First-principles data

Compound, Symmetry, Case, Functional, Magnetization M [μB per atom]
Li2MnF6, P-31c, +1.5% uniaxial strain along [0001], PBEsol+U, 0.33